compound & symmetry & case & functional & remark & result \\
\hline
platinum silicide & Pnma, no. 62 & freestanding (001) thin film (t = 1.79 nm), 24 atomic layers, both faces Si-terminated and cut 0.66 Å above the next Pt layer, 300 K, current along [100] & PBEsol on rescaled r2SCAN geometries & not checked against measurements & conductance per unit width in the ballistic limit (Fermi energy shifted by -0.2 eV) 8.48 G₀/nm; conductance per unit width in the ballistic limit (Fermi energy shifted by -0.1 eV) 8.23 G₀/nm; conductance per unit width in the ballistic limit (Fermi energy shifted by +0.1 eV) 7.95 G₀/nm; conductance per unit width in the ballistic limit (Fermi energy shifted by +0.2 eV) 8.42 G₀/nm \\
titanium & P63/mmc, no. 194 & freestanding (0001) thin film (t = 0.7 nm), 3 atomic layers, 300 K, current along [11-20] & RPBE on rescaled r2SCAN geometries & not checked against measurements; functionals differ widely on its moments & conductance per unit width in the ballistic limit (Fermi energy shifted by -0.2 eV) 6.40 G₀/nm; conductance per unit width in the ballistic limit (Fermi energy shifted by -0.1 eV) 7.75 G₀/nm; conductance per unit width in the ballistic limit (Fermi energy shifted by +0.1 eV) 10.6 G₀/nm; conductance per unit width in the ballistic limit (Fermi energy shifted by +0.2 eV) 11.2 G₀/nm \\
ditantalum silicide & I4/mcm, no. 140 & freestanding (101) thin film (t = 1.17 nm), 18 atomic layers, both faces Ta-terminated and cut 0.34 Å above the next Si layer, 300 K, current along [1-1-1] & PBEsol + non-self-consistent spin-orbit coupling on rescaled r2SCAN geometries & not checked against measurements & ballistic conductance divided by width (G_b/W) 3.48 G₀/nm; area-specific ballistic conductance G_bal/A 0.231 ×10¹⁵ S/m²; ballistic conductance per unit area normalised by its bulk value 0.782; conductivity relative to bulk at the same constant relaxation time 0.325 \\
platinum dialuminide & Fm-3m, no. 225 & freestanding (100) thin film (t = 3.15 nm), 21 atomic layers, both faces Al-terminated, 300 K, current along [001] & r2SCAN & not checked against measurements & ballistic conductance divided by width (G_b/W) 31.9 G₀/nm; area-specific ballistic conductance G_bal/A 0.785 ×10¹⁵ S/m²; ballistic conductance per unit area normalised by its bulk value 0.852; conductivity relative to bulk at the same constant relaxation time 0.773 \\